PBEsol predicts that Ru₅Pt [P6̄2m] has a resistivity times mean free path, ρλ (in the basal plane) of 13.27 10⁻¹⁶ Ω m², a resistivity times mean free path, ρλ (along c) of 5.594 10⁻¹⁶ Ω m², a Poisson's ratio (Hill average) of 0.272, a longitudinal speed of sound in a polycrystal of 6.389 km/s, a transverse speed of sound in a polycrystal of 3.574 km/s and an elastic Debye temperature of 496.6 K.
r2SCAN predicts that BaYPt2 [P4/mmm] has a resistivity times mean free path, ρλ (in the basal plane) of 13.50 10⁻¹⁶ Ω m² and a resistivity times mean free path, ρλ (along c) of 24.01 10⁻¹⁶ Ω m².
PBEsol gives SrIr2As2 [I4/mmm] a resistivity times mean free path, ρλ (in the basal plane) of 18.41 10⁻¹⁶ Ω m², a resistivity times mean free path, ρλ (along c) of 11.32 10⁻¹⁶ Ω m² and a Poisson's ratio (Hill average) of 0.382.
PBEsol predicts that TaAl [P4/nmm] (constrained to the WAl lattice) has a resistivity times mean free path, ρλ (in the basal plane) of 6.623 10⁻¹⁶ Ω m² and a resistivity times mean free path, ρλ (along c) of 11.22 10⁻¹⁶ Ω m².
PBEsol gives Cu2In2SnSb [P-4m2] a resistivity times mean free path, ρλ (in the basal plane) of 12.90 10⁻¹⁶ Ω m², a resistivity times mean free path, ρλ (along c) of 11.77 10⁻¹⁶ Ω m², a Poisson's ratio (Hill average) of 0.396, a longitudinal speed of sound in a polycrystal of 3.485 km/s, a transverse speed of sound in a polycrystal of 1.449 km/s and an elastic Debye temperature of 175.8 K.
PBEsol gives ScNbC₂ [R3̄m] (constrained to the TiNbC₂ lattice) a resistivity times mean free path, ρλ (in the basal plane) of 27.25 10⁻¹⁶ Ω m² and a resistivity times mean free path, ρλ (along c) of 22.61 10⁻¹⁶ Ω m².
r2SCAN gives RuPt2Au [P4/mmm] a resistivity times mean free path, ρλ (in the basal plane) of 5.836 10⁻¹⁶ Ω m² and a resistivity times mean free path, ρλ (along c) of 9.849 10⁻¹⁶ Ω m².
PBEsol predicts that platinum (Pt) [Fm3̄m] ((111) biaxial strain, ε = +2.25%) has a resistivity times mean free path, ρλ (in the basal plane) of 3.965 10⁻¹⁶ Ω m², a resistivity times mean free path, ρλ (along c) of 3.084 10⁻¹⁶ Ω m², an energy relative to the unstrained cell of 14.50 meV/atom and a mean in-plane stress, positive in tension of 6.912 GPa.
PBEsol predicts that ZrZnCu [P-6m2] (on the lattice of ZrAuCu) has a resistivity times mean free path, ρλ (in the basal plane) of 26.11 10⁻¹⁶ Ω m² and a resistivity times mean free path, ρλ (along c) of 5.666 10⁻¹⁶ Ω m².
PBEsol gives CdAg [P4/nmm] (constrained to the AuAg lattice) a resistivity times mean free path, ρλ (in the basal plane) of 8.330 10⁻¹⁶ Ω m² and a resistivity times mean free path, ρλ (along c) of 9.304 10⁻¹⁶ Ω m².
N12 predicts that Sc₂PC [R3̄m] (constrained to the Sc₂PO lattice) has a resistivity times mean free path, ρλ (in the basal plane) of 9.176 10⁻¹⁶ Ω m² and a resistivity times mean free path, ρλ (along c) of 11.33 10⁻¹⁶ Ω m².
PBEsol gives CaY₂SnO [P4/mmm] a resistivity times mean free path, ρλ (in the basal plane) of 12.65 10⁻¹⁶ Ω m², a resistivity times mean free path, ρλ (along c) of 13.63 10⁻¹⁶ Ω m², a Poisson's ratio (Hill average) of 0.277, a longitudinal speed of sound in a polycrystal of 4.960 km/s, a transverse speed of sound in a polycrystal of 2.756 km/s and an elastic Debye temperature of 331.2 K.
r2SCAN gives TiIr₂Ga [P4/mmm] a resistivity times mean free path, ρλ (in the basal plane) of 12.59 10⁻¹⁶ Ω m² and a resistivity times mean free path, ρλ (along c) of 8.414 10⁻¹⁶ Ω m².
PBEsol gives PdNiAgIn₂ [P3m1] a resistivity times mean free path, ρλ (in the basal plane) of 8.859 10⁻¹⁶ Ω m², a resistivity times mean free path, ρλ (along c) of 10.72 10⁻¹⁶ Ω m², a Poisson's ratio (Hill average) of 0.359, a longitudinal speed of sound in a polycrystal of 4.178 km/s, a transverse speed of sound in a polycrystal of 1.958 km/s and an elastic Debye temperature of 251.8 K.
LDA predicts that fluorite-type nickel disilicide ((111) biaxial strain, ε = +3.6%) has a resistivity times mean free path, ρλ (in the basal plane) of 10.33 10⁻¹⁶ Ω m², a resistivity times mean free path, ρλ (along c) of 13.52 10⁻¹⁶ Ω m², an energy relative to the unstrained cell of 28.47 meV/atom and a mean in-plane stress, positive in tension of 9.836 GPa.
PBEsol gives MgTi₂Rh₃ [P4/mmm] a resistivity times mean free path, ρλ (in the basal plane) of 11.26 10⁻¹⁶ Ω m², a resistivity times mean free path, ρλ (along c) of 46.24 10⁻¹⁶ Ω m², a Poisson's ratio (Hill average) of 0.316, a longitudinal speed of sound in a polycrystal of 5.586 km/s, a transverse speed of sound in a polycrystal of 2.895 km/s and an elastic Debye temperature of 395.1 K.
PBEsol gives BaPdNiGa [R3m] a resistivity times mean free path, ρλ (in the basal plane) of 12.03 10⁻¹⁶ Ω m², a resistivity times mean free path, ρλ (along c) of 36.39 10⁻¹⁶ Ω m², a Poisson's ratio (Hill average) of 0.332, a longitudinal speed of sound in a polycrystal of 3.578 km/s, a transverse speed of sound in a polycrystal of 1.792 km/s and an elastic Debye temperature of 214.7 K.
PBEsol gives CaLa [P-6m2] a resistivity times mean free path, ρλ (in the basal plane) of 20.38 10⁻¹⁶ Ω m² and a resistivity times mean free path, ρλ (along c) of 11.62 10⁻¹⁶ Ω m².
r2SCAN gives SrZrAg₂ [P4/mmm] a resistivity times mean free path, ρλ (in the basal plane) of 10.24 10⁻¹⁶ Ω m² and a resistivity times mean free path, ρλ (along c) of 42.38 10⁻¹⁶ Ω m².
PBEsol predicts that Hf₄ZrCu [P4/mmm] has a resistivity times mean free path, ρλ (in the basal plane) of 9.299 10⁻¹⁶ Ω m², a resistivity times mean free path, ρλ (along c) of 23.77 10⁻¹⁶ Ω m², a Poisson's ratio (Hill average) of 0.314, a longitudinal speed of sound in a polycrystal of 3.840 km/s, a transverse speed of sound in a polycrystal of 2.001 km/s and an elastic Debye temperature of 245.8 K.
PBEsol gives Ca₂Rh₃As [R3̄m] a resistivity times mean free path, ρλ (in the basal plane) of 17.61 10⁻¹⁶ Ω m², a resistivity times mean free path, ρλ (along c) of 12.86 10⁻¹⁶ Ω m², a Poisson's ratio (Hill average) of 0.321, a longitudinal speed of sound in a polycrystal of 5.182 km/s, a transverse speed of sound in a polycrystal of 2.661 km/s and an elastic Debye temperature of 344.1 K.
r2SCAN gives La₂Ir [P3̄m1] a resistivity times mean free path, ρλ (in the basal plane) of 20.97 10⁻¹⁶ Ω m² and a resistivity times mean free path, ρλ (along c) of 19.41 10⁻¹⁶ Ω m².
r2SCAN predicts that Hf₂Cd [I4/mmm] (constrained to the Hf₂Sb lattice) has a resistivity times mean free path, ρλ (in the basal plane) of 10.09 10⁻¹⁶ Ω m² and a resistivity times mean free path, ρλ (along c) of 14.74 10⁻¹⁶ Ω m².
r2SCAN predicts that MgTiIrPt [I4̄m2] has a resistivity times mean free path, ρλ (in the basal plane) of 134.1 10⁻¹⁶ Ω m² and a resistivity times mean free path, ρλ (along c) of 5.588 10⁻¹⁶ Ω m².